First-principles data

[r2SCAN + T-matrix and Boltzmann transport] zinc-blende carborundum, Ru_Si defect, defect conc. 1E20/cm³, charge 0 (remark: this method missed its lab check; may not be converged in the phonon mesh): lattice thermal conductivity at 300 K with a boundary scattering length of 20 nm = 30.8 W/(m·K), lattice thermal conductivity at 300 K with a boundary scattering length of 100 nm = 68.7 W/(m·K), lattice thermal conductivity at 300 K with a boundary scattering length of 1000 nm = 112 W/(m·K)
[r2SCAN + T-matrix and Boltzmann transport] diamond cubic Si (space group Fd-3m), Mo on Si's site, neutral, 2 unpaired electrons (remark: this method missed its lab check; leaves out scattering by the defect's spin or reorientation): lattice thermal conductivity at 300 K for a defect concentration of 1 × 10¹⁷ cm⁻³ = 164 W/(m·K), lattice thermal conductivity κL (300 K, 1e18 defects/cm³) = 158 W/(m·K), lattice thermal conductivity at 300 K for a defect concentration of 1 × 10¹⁹ cm⁻³ = 131 W/(m·K), lattice thermal conductivity (LTC) with 1 × 10^20 defects/cm^3 at T = 300 K = 72.2 W/(m·K)
[PBEsol (partly with r2SCAN force constants) + T-matrix and Boltzmann transport] zinc-blende GaAs (space group F-43m), Te on As's site, charge +1, no free-carrier scattering, 1e20 defects/cm³ (remark: the same calculation in r2SCAN missed its lab check on dopants that give free carriers): LTC at 300 K with the defect modelled solely by its mass difference ΔM = 30.8 W/(m·K)
[r2SCAN + T-matrix and Boltzmann transport] β-gallium sesquioxide (space group C2/m), Fe_Ga defect, octahedral Ga site, neutral, 5 unpaired electrons, averaged over directions (remark: this method missed its lab check; leaves out scattering by the defect's spin or reorientation; the change in the bonds probably reaches beyond the atoms calculated): lattice thermal conductivity at 300 K for a defect concentration of 1 × 10¹⁷ cm⁻³ = 18.7 W/(m·K), lattice thermal conductivity κL (300 K, 1e18 defects/cm³) = 18.7 W/(m·K), lattice thermal conductivity at 300 K for a defect concentration of 1 × 10¹⁹ cm⁻³ = 18.7 W/(m·K), lattice thermal conductivity (LTC) with 1 × 10^20 defects/cm^3 at T = 300 K = 18.6 W/(m·K), κph (T = 300 K, n_def = 1 × 10²¹ cm⁻³) = 17.7 W/(m·K)
[r2SCAN + T-matrix and Boltzmann transport] wurtzite aluminium nitride, Sb_Al defect, q = -2, without phonon-carrier scattering, orientational average (remark: this method missed its lab check on dopants that give free carriers; the defect's scattering is probably a little low): lattice thermal conductivity at 300 K for a defect concentration of 1 × 10¹⁷ cm⁻³ = 341 W/(m·K), lattice thermal conductivity κL (300 K, 1e18 defects/cm³) = 316 W/(m·K), lattice thermal conductivity at 300 K for a defect concentration of 1 × 10¹⁹ cm⁻³ = 216 W/(m·K), lattice thermal conductivity (LTC) with 1 × 10^20 defects/cm^3 at T = 300 K = 81.5 W/(m·K)
[PBEsol (partly with r2SCAN force constants) + T-matrix and Boltzmann transport] carbon (C) (space group Fd-3m), Y_C defect, neutral charge state with 1 unpaired electron (remark: the same calculation in r2SCAN missed its lab check; leaves out scattering by the defect's spin or reorientation; rough, as it's largely extrapolated to long waves; from a small supercell, whose images affect the defect strongly; rough, as an atom is too loosely held to be harmonic; rough, as its distortion may be an artifact of one k-point): κph (T = 300 K, n_def = 1 × 10²¹ cm⁻³) = 56.0 W/(m·K)
[HSE06 (partly with r2SCAN force constants) + T-matrix and Boltzmann transport] alpha-aluminum(III) oxide, Cl_O defect, direction-averaged, q = +1, n_def = 1e20 cm⁻³, carrier-phonon scattering not included (remark: the same calculation in r2SCAN missed its lab check on dopants that give free carriers; the defect's scattering is probably a little low): lattice thermal conductivity at 300 K with a boundary scattering length of 20 nm = 11.2 W/(m·K), lattice thermal conductivity at 300 K with a boundary scattering length of 100 nm = 18.2 W/(m·K), lattice thermal conductivity at 300 K with a boundary scattering length of 1000 nm = 27.0 W/(m·K)
[PBEsol (partly with r2SCAN force constants) + T-matrix and Boltzmann transport] zinc-blende boron monophosphide (space group F-43m), Sn_B defect, defects of charge +1 at 1 × 10²⁰ cm⁻³, no scattering by free electrons or holes (remark: the same calculation in r2SCAN missed its lab check on dopants that give free carriers; from a small supercell, whose images affect the defect strongly): LTC at 300 K with the defect modelled solely by its mass difference ΔM = 139 W/(m·K), lattice thermal conductivity κL at 300 K including only the force-constant perturbation of the defect = 274 W/(m·K)
[r2SCAN + T-matrix and Boltzmann transport] wurtzite GaN (space group P63mc), Cl on N's site, charge +2, no free-carrier scattering, 1e20 defects/cm³, averaged over directions (remark: this method missed its lab check on dopants that give free carriers): LTC at 300 K with the defect modelled solely by its mass difference ΔM = 227 W/(m·K)
[r2SCAN + T-matrix and Boltzmann transport] cubic boron monoarsenide, Ge_As defect, defects of charge -1 at 1 × 10²⁰ cm⁻³, no scattering by free electrons or holes (remark: this method missed its lab check on dopants that give free carriers; the change in the bonds probably reaches beyond the atoms calculated): lattice thermal conductivity at 300 K with a boundary scattering length of 20 nm = 24.3 W/(m·K), lattice thermal conductivity at 300 K with a boundary scattering length of 100 nm = 104 W/(m·K), lattice thermal conductivity at 300 K with a boundary scattering length of 1000 nm = 465 W/(m·K)
[HSE06 (partly with r2SCAN force constants) + T-matrix and Boltzmann transport] β-trisilicon tetranitride (space group P63/m), Ca_Si defect, q = -2, without phonon-carrier scattering, orientational average (remark: the same calculation in r2SCAN missed its lab check on dopants that give free carriers; the defect's scattering is probably a little low; this method makes the pure crystal's conductivity far too high): lattice thermal conductivity at 300 K for a defect concentration of 1 × 10¹⁷ cm⁻³ = 203 W/(m·K), lattice thermal conductivity κL (300 K, 1e18 defects/cm³) = 193 W/(m·K), lattice thermal conductivity at 300 K for a defect concentration of 1 × 10¹⁹ cm⁻³ = 139 W/(m·K), lattice thermal conductivity (LTC) with 1 × 10^20 defects/cm^3 at T = 300 K = 56.6 W/(m·K)
[PBEsol (partly with r2SCAN force constants) + T-matrix and Boltzmann transport] diamond-cubic germanium, B_Ge defect, defects of charge -1 at 1 × 10²⁰ cm⁻³, no scattering by free electrons or holes (remark: the same calculation in r2SCAN missed its lab check on dopants that give free carriers; from a small supercell, whose images affect the defect strongly; the host's gap nearly or wholly closes in this functional): lattice thermal conductivity at 300 K with a boundary scattering length of 20 nm = 6.10 W/(m·K), lattice thermal conductivity at 300 K with a boundary scattering length of 100 nm = 12.1 W/(m·K), lattice thermal conductivity at 300 K with a boundary scattering length of 1000 nm = 22.5 W/(m·K)
[r2SCAN + T-matrix and Boltzmann transport] ZnInGaO4 (space group R3m), Na on Zn's site, ordered model, charge -1, no free-carrier scattering, averaged over directions (remark: this method missed its lab check on dopants that give free carriers; the defect's scattering is probably a little low; the change in the bonds probably reaches beyond the atoms calculated; the real, disordered material conducts heat much less well): lattice thermal conductivity at 300 K for a defect concentration of 1 × 10¹⁷ cm⁻³ = 24.8 W/(m·K), lattice thermal conductivity κL (300 K, 1e18 defects/cm³) = 24.7 W/(m·K), lattice thermal conductivity at 300 K for a defect concentration of 1 × 10¹⁹ cm⁻³ = 24.5 W/(m·K), lattice thermal conductivity (LTC) with 1 × 10^20 defects/cm^3 at T = 300 K = 22.8 W/(m·K), κph (T = 300 K, n_def = 1 × 10²¹ cm⁻³) = 15.8 W/(m·K)
[HSE06 (partly with r2SCAN force constants) + T-matrix and Boltzmann transport] zinc-blende GeSi (space group F-43m), Mn on Ge's site, ordered model, neutral, 3 unpaired electrons, 1e20 defects/cm³ (remark: the same calculation in r2SCAN missed its lab check; leaves out scattering by the defect's spin or reorientation; rough, as its electronic state depends on the k-points; the real, disordered material conducts heat much less well): lattice thermal conductivity at 300 K with a boundary scattering length of 20 nm = 7.32 W/(m·K), lattice thermal conductivity at 300 K with a boundary scattering length of 100 nm = 13.6 W/(m·K), lattice thermal conductivity at 300 K with a boundary scattering length of 1000 nm = 20.2 W/(m·K)
[PBEsol (partly with r2SCAN force constants) + T-matrix and Boltzmann transport] bixbyite In2O3 (space group Ia-3), P on O's site, charge +1, P relaxed off the site, no free-carrier scattering, 1e20 defects/cm³ (remark: the same calculation in r2SCAN missed its lab check on dopants that give free carriers): LTC at 300 K with the defect modelled solely by its mass difference ΔM = 12.8 W/(m·K)
[PBEsol (partly with r2SCAN force constants) + T-matrix and Boltzmann transport] c-boron nitride, Co_B defect, defect conc. 1E20/cm3, q = -1, 3 unpaired e⁻, excl. free-carrier scattering (remark: the same calculation in r2SCAN missed its lab check on dopants that give free carriers; the defect's scattering is probably a little low; leaves out scattering by the defect's spin or reorientation): lattice thermal conductivity κL at 300 K including only the force-constant perturbation of the defect = 502 W/(m·K)